Computed values

Formula  Space group  System  Method  Remark  Stretching force constant between titanium and each of its 4 nearest arsenic atoms [eV/Å²]
zinc-blende GaAs  F-43m  Ti on Ga's site, charge -1, 2 unpaired electrons  PBEsol  from a small supercell, whose images affect the defect strongly; the force constants are rough; sensitive to a small gap between the defect's levels  6.8